First-principles data

Task: estimate the r²SCAN result for Y2TiRh4As3 (P-4m2).
Answer: heat of formation -1.0 eV atom⁻¹